Compound	Case	Functional	Remark	Result
elementary step AlH$_{3}$F* + * → AlH$_{2}$F* + H* on Ru(0001)	-	RPBE//rev-vdW-DF2	this method puts whole depositions too far uphill	ΔE$_{rxn}$ (species adsorbed separately) 0.02 eV
elementary step MoO$_{2}$Br$_{2}$* + * → MoO$_{2}$Br* + Br* on Mo(321)	-	optB88-vdW//rev-vdW-DF2	this method puts whole depositions too far uphill	ΔE$_{rxn}$ (species adsorbed separately) -0.62 eV
Si0.5Ge0.5(100)-(2×1), with one F on each dimer atom	etch step (*Ge)2SiF2 → the surface without it + SiF2(g) (SiF2 leaving; once the site has reacted with 1 F2), at a site where one Si atom starts bonded to F at 1.58, F at 1.59, Ge at 2.37, Ge at 2.37 Å, 1.22 nm² cell	RPBE//r²SCAN+rVV10	r2SCAN+rVV10 missed its lab check on desorption; one random arrangement of the alloy	energy of reaction with the products at infinite separation 1.33 eV
the reaction CHCHCHCCHC* + O* → CCHCHCCHC* + OH* on Rh(111)	-	optB88-vdW//rev-vdW-DF2	not checked against measurements	ΔE$_{rxn}$ (species adsorbed separately) 0.03 eV
bare (111) face of copper	reaction C3H7Cl2Si* → C3H7* + Cl2Si* at a full inhibitor layer of trichloro(propyl)silane (bound by Si(nPr)Cl3 → SiC3H7Cl2* + Cl*; 2.0 per nm²), 1.48 nm² cell	rev-vdW-DF2//r²SCAN+rVV10	r2SCAN+rVV10 missed its lab check on layers' densities and losses; the products may lie far above their lowest places	ΔE$_{rxn}$ to the adsorbed products 1.47 eV
W(110) with a terrace Cl density of 5.3 per nm²	etch step *WOCl2 + *Cl → WOCl3(g) (the W is an adatom, and takes Cl from the terrace), 1.13 nm² cell	rev-vdW-DF2//r²SCAN+rVV10	not checked against measurements	reaction energy excluding product desorption 0.32 eV; energy of reaction forming the adsorbed product, lowest-energy structure found -0.01 eV
clean (100) surface of TiN	reaction PhNMe2 → C8H10N* + H* (by C-H scission, with the H going to the surface's N; PhNMe2 = N,N-dimethylaniline), 1.16 nm² cell	optB88-vdW//r²SCAN+rVV10	not checked against measurements	energy change of reaction from isolated reactants to adsorbed products -0.15 eV
amorphous SiO2 with 4.1 OH per nm²	reaction O-H* + O-SiH2(NHtBu)* → (O)2SiH2* + tBuNH2 (later ligand exchange; following O-H* + SiH2(NHtBu)2 → O-SiH2(NHtBu)* + tBuNH2; the grafted Si is bonded to one O of the surface), 1.45 nm² cell	RPBE//r²SCAN+rVV10	not checked against measurements; one patch of a glass that a learned potential made	reaction energy to infinitely separated products (best site among those sampled) -0.45 eV
H/Si(110) surface, H-covered everywhere but the reaction site	reaction SiH2CH3* → SiH* + CH4(g) (elimination from an adsorbed fragment; the group's CH3 leaves with one of its own H atoms) at two bonded surface atoms (Si-SiH2CH3 and Si-H), 1.25 nm² cell	rev-vdW-DF2//r²SCAN+rVV10	not checked against measurements	E$_{rxn}$ to fully separated products 1.70 eV; surface reaction energy excluding product desorption 1.56 eV; desorption energy of the gas-phase product 0.13 eV
amorphous HfO$_{2}$ with 6.7 OH/nm²	reaction [C6H13S]* + Hf(NMe2)4 → NMe2* + [C6H13S]Hf(NMe2)3 (Hf(NMe2)4 = tetrakis(dimethylamido)hafnium) at a full inhibitor layer of hexanethiol (bound by HexSH + OH* → C6H13S* + H2O; 4.2 per nm²), less one molecule per cell,, 1.19 nm² cell	optB88-vdW//r²SCAN+rVV10	not checked against measurements; in the adsorbed product the ligand only bridges to the surface; one patch of a glass that a learned potential made	energy change of reaction from isolated reactants to adsorbed products -0.07 eV
the reaction cyclo[CH2CH2CHCHCH]* → CpH* + H* on Co/Si-terminated CoSi2(110)	-	r²SCAN+rVV10//rev-vdW-DF2	not checked against measurements	ΔE$_{rxn}$ (species adsorbed separately) -0.24 eV